Calculated properties

formula	space group	system	method	result
AlB2-type lutetium disilicide	-	(0001) plane strained biaxially by +1.5%, remaining dimensions unchanged	MACE-MPA-0 (machine-learned potential)	ΔE vs. the undeformed cell 4.951 meV/atom; average in-plane normal stress (+ tensile, − compressive) 2.830 GPa
HfCo6Ge6 (hafnium cobalt germanide)	P6/mmm	+2.4% (0001) biaxial strain	PET-OMat-S (machine-learned potential)	ΔE vs. the undeformed cell 14.66 meV/atom; average in-plane normal stress (+ tensile, − compressive) 6.973 GPa
SnSi7C8	R3m	+1% biaxial strain in the (0001) plane	PET-OMAD-S (machine-learned potential)	ΔE vs. the undeformed cell 3.546 meV/atom; average in-plane normal stress (+ tensile, − compressive) 5.003 GPa
boron nitride	P-6m2	+1% (0001) biaxial strain	DFT (LDA)	ΔE vs. the undeformed cell 5.923 meV/atom; average in-plane normal stress (+ tensile, − compressive) 10.64 GPa
ordered Mg0.5Zn0.5Se	R3m	(0001) plane strained biaxially by +1.5%, remaining dimensions unchanged	DFT (LDA)	ΔE vs. the undeformed cell 4.174 meV/atom; average in-plane normal stress (+ tensile, − compressive) 1.950 GPa
Nb3Te4 (niobium telluride)	P6_3/m	+1.5% (0001) biaxial strain	SevenNet-l3i5 (machine-learned potential)	ΔE vs. the undeformed cell 2.398 meV/atom; average in-plane normal stress (+ tensile, − compressive) 0.949 GPa
bismuth scandate	R3c	-0.5% (0001) biaxial strain	DFT (PBEsol)	ΔE vs. the undeformed cell 0.599 meV/atom; average in-plane normal stress (+ tensile, − compressive) -1.437 GPa
Fe-Pt-Ni compound Fe3PtNi	P4mm	ε = +2.4% along [001], all other strain components zero	PET-OMat-S (machine-learned potential)	ΔE vs. the undeformed cell 4.707 meV/atom; uniaxial stress σ (positive in tension) 4.860 GPa
Fe-Co compound Fe3Co2	I4/mmm	(001) plane strained biaxially by +2.25%, remaining dimensions unchanged	PET-OMat-S (machine-learned potential)	ΔE vs. the undeformed cell 14.20 meV/atom; average in-plane normal stress (+ tensile, − compressive) 8.447 GPa
wurtzite copper iodide	P6_3mc	[0001] axis strained uniaxially by +0.8%	WC	ΔE vs. the undeformed cell 0.331 meV/atom; uniaxial stress σ (positive in tension) 0.516 GPa
zinc metasilicate	Cm	ε = +2% along [001], all other strain components zero	DFT (PBEsol)	ΔE vs. the undeformed cell 2.255 meV/atom; uniaxial stress σ (positive in tension) 3.469 GPa
HfZr2TiO8	Cmm2	+2.4% biaxial strain in the (001) plane	DFT (PBEsol)	ΔE vs. the undeformed cell 14.49 meV/atom; average in-plane normal stress (+ tensile, − compressive) 7.814 GPa